Calculated properties

GaMg3, film with its surfaces parallel to the (111) planes, t ≈ 12 Å, outermost Ga atoms replaced with Al / HISS (remark: doubtful) / density of states within about 0.2 eV of the Fermi level 0.297 states/eV per atom
Fe6GaIr (R-3m) / MS1 / density of states within about 0.4 eV of the Fermi level 0.657 states/eV per atom / spin polarisation near the Fermi level -18.78 % / largest spin moment on one atom 2.575 μB
Ni3Ru7 (P-6m2) / DFT-LDA / density of states within about 0.4 eV of the Fermi level 1.193 states/eV per atom / spin polarisation near the Fermi level -7.69 % / largest spin moment on one atom 0.308 μB
CGe2Si5 (P3m1), C_Si⁰ defect (site 4 of 5), 32-atom supercell, referenced to the pure elements / BEEF-vdW (remark: doubtful: it includes the strain energy of another functional's geometry) / formation energy 0.97 eV
Ga5Ti2 (P4/mbm), (100)-oriented surface, 9.0 Å thick / v2-sregTM / work function 3.95 eV
InSe3 (P1), 2D sheet, 1-layer / HISS (remark: doubtful) / ionization energy 6.04 eV
ScTiGe4 (Amm2) / MACE-MPA-0 (machine-learned potential) / shear modulus (Hill average) 70.47 GPa / Young's modulus (Hill average) 166.7 GPa / Poisson's ratio (Hill average) 0.183 / longitudinal speed of sound in a polycrystal 5.434 km/s / transverse speed of sound in a polycrystal 3.385 km/s / elastic Debye temperature 429.8 K
HfCoSi (I4/mmm), (100) surface, 9.2 Å film / r2SCAN meta-GGA / mean distance to the nearest neighbour 2.414 Å / distance between the film's outermost nuclei 7.590 Å / shortest distance between two atoms 2.279 Å
MnCuFe8Pd4Ni2 (I4/mmm) / PET-OMat-S (machine-learned potential) / formation energy 0.02 eV/atom
PdRuF6 (R-3), Os substituting for Ru, 1 in 4 / r2SCAN meta-GGA / largest spin moment on one atom 1.438 μB
Sc2AsSb (P4/mmm) / WC / density of states within about 0.2 eV of the Fermi level 0.144 states/eV per atom
Sb2Se5Sn (P1) / MS-B86bl (remark: doubtful) / hole mass (harmonic mean over directions) 1.051 m_e
In2OY4 (P21/m), P_O defect, 1/4 substitution / HSE06 hybrid DFT / substitution energy 4.41 eV
FeAl2 (Fd-3m) / r2SCAN meta-GGA / density of states within about 0.4 eV of the Fermi level 0.602 states/eV per atom
orthorhombic CuGeO3, Se_Ge defect, 25% Se doping / rVV10 (remark: not the ground state) / net spin moment of the cell 4 μB / largest spin moment on one atom 0.646 μB
C2CuN3 (Cmcm) / DD-PBE0 / calculated widest gap near the Fermi level 4.034 eV / calculated gap between filled and empty levels 4.034 eV
Se4SnZr (Cmc21), 2D sheet, 1-layer / HSE12s / electron affinity 3.99 eV
BiLa2Pd2 (P4/mbm), V_La⁰ defect, supercell of 30 atoms / mBEEF / density of states within about 0.4 eV of the Fermi level 0.581 states/eV per atom
Rh4Si3Sr (P4/mmm), Si_i⁰ defect, supercell of 32 atoms / DFT (PBEsol) / density of states within about 0.4 eV of the Fermi level 0.335 states/eV per atom
Hf3InN2 (P63/mmc), Al_In defect, 1/6 substitution / r2SCAN meta-GGA / substitution energy -0.16 eV
6H-BaRuO3 (P63/mmc), Fe substituting for Ru (site 2 of 2), 1 in 6 / r2SCAN meta-GGA / lattice constant a 5.727 Å / lattice constant c 14.04 Å / mean distance from the doped site to its 6 nearest neighbours 2.027 Å / change in volume per atom 0.698 %
GeSSe (P21/c) / PET-OMat-S+D3(BJ) (machine-learned potential) / volume 25.1 Å³/atom
CoAs2O6 (P-31m), (11-20) surface, 7.2 Å film / PBEsol+SOC (remark: not the ground state) / largest spin moment on one atom 2.590 μB / largest orbital moment on one atom, in size 0.264 μB
Ga3PtSn2Y3 (P31m), C_i⁰ defect, 27-atom supercell, referenced to the pure elements / r²SCAN+SOC (remark: doubtful: it includes the strain energy of another functional's geometry) / formation energy 1.45 eV
PPb3Zr5 (P63/mcm), O_P defect, 1/4 substitution / SevenNet-0 (machine-learned potential) / substitution energy -1.08 eV
Co3Fe2NiPt2 (C2) / DFT (PBEsol) / lattice constant a 5.149 Å / lattice constant b 5.150 Å / lattice constant c 7.645 Å
C6NbTa5 (P-3m1) / HSE06 hybrid DFT / density of states within about 0.4 eV of the Fermi level 0.244 states/eV per atom
Co2GaGe (Fm-3m), (110)-oriented surface, 6.1 Å thick / r2SCAN meta-GGA (remark: doubtful: it includes the strain energy of another functional's geometry) / surface energy 1.25 J/m2
Al2In (P-3m1), Cd_Al defect, 1/18 substitution / AM05 (remark: doubtful: it includes the strain energy of another functional's geometry) / substitution energy -0.02 eV
Zr6CuTe2 (P-62m) / r2SCAN meta-GGA / density of states within about 0.2 eV of the Fermi level 0.503 states/eV per atom
FeMgPtRh (F-43m), (110)-oriented surface, 4.3 Å thick / PET-OMat-S (machine-learned potential) / surface energy 1.40 J/m2
In2Sb4Te9 (Cm) / HSE06+D3 / lattice constant a 7.359 Å / lattice constant b 12.75 Å / lattice constant c 10.51 Å / density 6.456 g/cm³ / mean distance to the nearest neighbour 2.964 Å / β of the conventional cell 103.3 °